With r2SCAN meta-GGA, we obtain for Cl substituting for Ti at the (101) twin boundary in C54 TiSi2 (most stable site, one solute atom per 0.80 nm², with a the shortest axis and c the longest) a r$_{min}$(Cl–Si) measured from the solute of 2.30 Å, a r$_{min}$(Cl–Ti) measured from the solute of 2.51 Å, a Bader partial charge of the Cl impurity atom of -0.91 e and a Voronoi atomic volume of segregated Cl of 15.6 Å^3. With r2SCAN meta-GGA, we obtain for Cl substituting for Co at the coincidence interface of Si-terminated CoSi2(111) with Si-terminated 3C-SiC(111) (most stable site, solute coverage 1 atom per 1.10 nm², 9:13 coincidence cell, 13.9° rotation, SiC strained 1.5% and 1.5%) (remark: an idealized interface, with no sites tried inside the SiC; a lower, rearranged form isn't counted) a r$_{min}$(Cl–Si) measured from the solute of 2.32 Å, a Bader partial charge of the Cl impurity atom of -0.85 e and a Voronoi atomic volume of segregated Cl of 16.5 Å^3.